DFT results

## AlCuMg [Pnma]
r2SCAN+rVV10 results
α_sol (flat surface): 25 %
−Re(ε)/Im(ε) at a wavelength of 633 nm: 0.48
633 nm reflectivity: 67 %
luminous transmittance in daylight (10 nm film): 15 %
reflectance difference between polarizations at 633 nm: 12 points
mean imaginary relative permittivity ε″ due to interband transitions in the 800–2500 nm range: 57.0

## Zn2SrGe2 [I4/mmm]
r2SCAN meta-GGA results
α_sol (flat surface): 48 %
−Re(ε)/Im(ε) at a wavelength of 800 nm: 0.00
800 nm reflectivity: 51 %
luminous transmittance in daylight (10 nm film): 20 %
reflectance difference between polarizations at 800 nm: 7 points

## barium digermanide [P6/mmm]
r2SCAN meta-GGA results
α_sol (flat surface): 47 %
−Re(ε)/Im(ε) at a wavelength of 633 nm: 0.00
633 nm reflectivity: 34 %
luminous transmittance in daylight (10 nm film): 35 %
reflectance difference between polarizations at 633 nm: 28 points
intermediate principal plasma energy normalized to the largest: 1

## RbBiO3 [Pm-3m]
r2SCAN meta-GGA results
α_sol (flat surface): 77 %
luminous transmittance in daylight (200 nm film): 5 %

## TlTe3 [Cmcm]
r2SCAN+rVV10 results
α_sol (flat surface): 32 %
−Re(ε)/Im(ε) at a wavelength of 633 nm: 4.08
633 nm reflectivity: 72 %

## LiMgCd [I4mm]
r2SCAN meta-GGA results
α_sol (flat surface): 25 %
−Re(ε)/Im(ε) at a wavelength of 350 nm: 2.17
350 nm reflectivity: 78 %
luminous transmittance in daylight (10 nm film): 17 %
reflectance difference between polarizations at 350 nm: 1 points

## pašavaite (Pb2Pd3Te2)
r2SCAN+rVV10 results
α_sol (flat surface): 47 %
−Re(ε)/Im(ε) at a wavelength of 1064 nm: 0.03
1064 nm reflectivity: 56 %
luminous transmittance in daylight (10 nm film): 24 %
reflectance difference between polarizations at 1064 nm: 20 points
intermediate principal plasma energy normalized to the largest: 0.93

## Heusler SnNi2Lu
r2SCAN+rVV10 results
α_sol (flat surface): 46 %
−Re(ε)/Im(ε) at a wavelength of 633 nm: 0.32
633 nm reflectivity: 60 %
luminous transmittance in daylight (10 nm film): 34 %
reflectance difference between polarizations at 633 nm: 0 points
mean imaginary relative permittivity ε″ due to interband transitions in the 800–2500 nm range: 27.6

## Hf5CN4 [R-3m]
r2SCAN meta-GGA results
α_sol (flat surface): 17 %
−Re(ε)/Im(ε) at a wavelength of 633 nm: 6.60
633 nm reflectivity: 92 %
reflectance difference between polarizations at 633 nm: 4 points
intermediate principal plasma energy normalized to the largest: 1

## GaSrGe [P-6m2]
r2SCAN meta-GGA results
α_sol (flat surface): 54 %
−Re(ε)/Im(ε) at a wavelength of 800 nm: 0.00
800 nm reflectivity: 40 %
luminous transmittance in daylight (10 nm film): 35 %
reflectance difference between polarizations at 800 nm: 12 points

## In4PdSr [Cmcm]
r2SCAN meta-GGA results
α_sol (flat surface): 28 %
−Re(ε)/Im(ε) at a wavelength of 633 nm: 0.83
633 nm reflectivity: 72 %
luminous transmittance in daylight (10 nm film): 24 %

## Pd5HgIn4 [R-3m]
r2SCAN meta-GGA results
α_sol (flat surface): 28 %
−Re(ε)/Im(ε) at a wavelength of 800 nm: 5.66
800 nm reflectivity: 92 %
luminous transmittance in daylight (10 nm film): 54 %

## Rh5ScYP2 [P4/mmm]
r2SCAN meta-GGA results
α_sol (flat surface): 40 %
−Re(ε)/Im(ε) at a wavelength of 450 nm: 0.33
450 nm reflectivity: 57 %
reflectance difference between polarizations at 450 nm: 4 points

## C11b NbSi2 [I4/mmm]
r2SCAN+rVV10 results
α_sol (flat surface): 48 %
−Re(ε)/Im(ε) at a wavelength of 1550 nm: 0.56
1550 nm reflectivity: 67 %
reflectance difference between polarizations at 1550 nm: 24 points

## Nb2Se [C2/m]
r2SCAN meta-GGA results
α_sol (flat surface): 43 %
luminous transmittance in daylight (200 nm film): 0.0 %
633 nm reflectivity: 53 %
−Re(ε)/Im(ε) at a wavelength of 633 nm: 0.00
reflectance difference between polarizations at 633 nm: 4 points

## GaBa2Ge3 [P-6m2]
r2SCAN meta-GGA results
α_sol (flat surface): 51 %
−Re(ε)/Im(ε) at a wavelength of 800 nm: 0.22
800 nm reflectivity: 51 %
luminous transmittance in daylight (10 nm film): 34 %

## Th2RuI2 [P-3m1]
r2SCAN meta-GGA results
α_sol (flat surface): 63 %
−Re(ε)/Im(ε) at a wavelength of 633 nm: 0.00
633 nm reflectivity: 36 %
luminous transmittance in daylight (10 nm film): 38 %

## Pd2Lu7Te2 [Imm2]
r2SCAN meta-GGA results
α_sol (flat surface): 50 %
−Re(ε)/Im(ε) at a wavelength of 633 nm: 0.08
633 nm reflectivity: 50 %
luminous transmittance in daylight (10 nm film): 38 %
reflectance difference between polarizations at 633 nm: 13 points
mean imaginary relative permittivity ε″ due to interband transitions in the 800–2500 nm range: 26.9

## IrTeCl [P42/mmc]
r2SCAN+rVV10 results
α_sol (flat surface): 58 %
−Re(ε)/Im(ε) at a wavelength of 633 nm: 0.00
633 nm reflectivity: 42 %

## NbSeS2 [P21/m]
r2SCAN+rVV10 results
α_sol (flat surface): 57 %
−Re(ε)/Im(ε) at a wavelength of 633 nm: 0.00
633 nm reflectivity: 41 %

## Sn4Au3Rh [P-3m1]
r2SCAN+rVV10 results
α_sol (flat surface): 30 %
−Re(ε)/Im(ε) at a wavelength of 633 nm: 0.61
633 nm reflectivity: 69 %
luminous transmittance in daylight (10 nm film): 20 %
reflectance difference between polarizations at 633 nm: 20 points
mean imaginary relative permittivity ε″ due to interband transitions in the 800–2500 nm range: 39.7

## YBC [Cmcm]
r2SCAN+rVV10 results
α_sol (flat surface): 53 %
−Re(ε)/Im(ε) at a wavelength of 633 nm: 0.00
633 nm reflectivity: 45 %
reflectance difference between polarizations at 633 nm: 20 points

## CuHg2 [P4/mmm]
r2SCAN+rVV10 results
α_sol (flat surface): 22 %
−Re(ε)/Im(ε) at a wavelength of 633 nm: 0.91
633 nm reflectivity: 72 %

## PdNiCa3 [C2/m]
r2SCAN meta-GGA results
α_sol (flat surface): 42 %
−Re(ε)/Im(ε) at a wavelength of 633 nm: 0.40
633 nm reflectivity: 56 %
luminous transmittance in daylight (10 nm film): 38 %
reflectance difference between polarizations at 633 nm: 8 points
mean imaginary relative permittivity ε″ due to interband transitions in the 800–2500 nm range: 30.6

## NiMoSi [Pnma]
r2SCAN meta-GGA results
α_sol (flat surface): 45 %
−Re(ε)/Im(ε) at a wavelength of 633 nm: 0.00
633 nm reflectivity: 54 %
luminous transmittance in daylight (10 nm film): 21 %
reflectance difference between polarizations at 633 nm: 5 points
mean imaginary relative permittivity ε″ due to interband transitions in the 800–2500 nm range: 40.2

## AcSbO [P4/nmm]
r2SCAN+rVV10 results
α_sol (flat surface): 41 %
−Re(ε)/Im(ε) at a wavelength of 633 nm: 2.65
633 nm reflectivity: 66 %
luminous transmittance in daylight (10 nm film): 81 %
reflectance difference between polarizations at 633 nm: 67 points
intermediate principal plasma energy normalized to the largest: 1

## Au5Rb [P6/mmm]
r2SCAN+rVV10 results
α_sol (flat surface): 42 %
−Re(ε)/Im(ε) at a wavelength of 1064 nm: 2.12
1064 nm reflectivity: 77 %
luminous transmittance in daylight (10 nm film): 37 %
reflectance difference between polarizations at 1064 nm: 23 points

## Al2Pt2Ca [P4/nmm]
r2SCAN meta-GGA results
α_sol (flat surface): 31 %
−Re(ε)/Im(ε) at a wavelength of 633 nm: 0.97
633 nm reflectivity: 72 %
luminous transmittance in daylight (10 nm film): 34 %
reflectance difference between polarizations at 633 nm: 12 points
mean imaginary relative permittivity ε″ due to interband transitions in the 800–2500 nm range: 53.0

## Ni4YP2 [P42/mnm]
r2SCAN meta-GGA results
α_sol (flat surface): 43 %
−Re(ε)/Im(ε) at a wavelength of 633 nm: 0.24
633 nm reflectivity: 53 %
reflectance difference between polarizations at 633 nm: 10 points
intermediate principal plasma energy normalized to the largest: 0.81
luminous transmittance in daylight (10 nm film): 36 %

## PdPb2 [Fm-3m]
r2SCAN meta-GGA results
α_sol (flat surface): 20 %
−Re(ε)/Im(ε) at a wavelength of 633 nm: 2.60
633 nm reflectivity: 86 %
luminous transmittance in daylight (10 nm film): 39 %
reflectance difference between polarizations at 633 nm: 0 points
intermediate principal plasma energy normalized to the largest: 1

## In2Mg2Li [R-3m]
r2SCAN+rVV10 results
α_sol (flat surface): 17 %
−Re(ε)/Im(ε) at a wavelength of 633 nm: 1.51
633 nm reflectivity: 82 %
luminous transmittance in daylight (10 nm film): 18 %
reflectance difference between polarizations at 633 nm: 16 points
intermediate principal plasma energy normalized to the largest: 1

## Y2Zn17 [R-3m]
r2SCAN meta-GGA results
α_sol (flat surface): 35 %
−Re(ε)/Im(ε) at a wavelength of 350 nm: 0.81
350 nm reflectivity: 67 %
luminous transmittance in daylight (10 nm film): 14 %
reflectance difference between polarizations at 350 nm: 0 points
intermediate principal plasma energy normalized to the largest: 0.95